Simulation summary

When the reaction [C6H6N]* + Ru(chd)(CO)3 → [C6H6N]Ru(chd)(CO)2* + CO (Ru(chd)(CO)3 = tricarbonyl(1,3-cyclohexadiene)ruthenium) at a full inhibitor layer of aniline (bound by aniline → C6H6N* + ½ H2; 4.5 per nm²), less one molecule per cell, on bare TiN(100) (1.78 nm² cell) is calculated with r2SCAN+rVV10 (remark: a spectator ligand has slipped on or left its metal; an unconfirmed saddle), the reacting Ru-N distance at the transition state is 2.28 Å and the reacting Ru-C distance at the transition state is 3.36 Å.

We ran r2SCAN+rVV10 on the reaction [C7H8N]* + Ru(tmm)(CO)3 → [C7H8N]Ru(tmm)(CO)2* + CO (Ru(tmm)(CO)3 = tricarbonyl(trimethylenemethane)ruthenium) at a full inhibitor layer of p-toluidine (bound by toluidine → C7H8N* + ½ H2; 1.9 per nm²) on Ru (0001), bare (surface cell area 1.57 nm²) (remark: an unconfirmed saddle) and found that its reacting Ru-N distance at the transition state is 2.86 Å and its reacting Ru-C distance at the transition state is 2.63 Å.